DFT results

OH-terminated amorphous SiO2 (4.1 OH nm⁻²), reaction [CH3O3S]* + Ru(tmm)(CO)3 → [CH3O3S]Ru(tmm)(CO)2* + CO (Ru(tmm)(CO)3 = tricarbonyl(trimethylenemethane)ruthenium) at a full inhibitor layer of methanesulfonic acid (bound by MeSO3H + OH* → CH3SO3* + H2O; 3.4 per nm²), less one molecule per cell,, 1.45 nm² cell
functional: optB88-vdW//r2SCAN+rVV10
remark: not checked against measurements; an unconfirmed saddle; one patch of a glass that a learned potential made; the slab has a lower form
TS energy relative to separated reactants: 0.95 eV
transition-state energy relative to the adsorbed state: 2.01 eV